With DFT (PBEsol), we obtain for Al diffusion along the Σ13 symmetric tilt grain boundary of bcc Mo with boundary plane (431) and tilt axis [-111] (remark: the same calculation in r2SCAN missed its lab check) a solute segregation energy from the preferred site in bulk molybdenum (negative for binding) of -0.10 eV.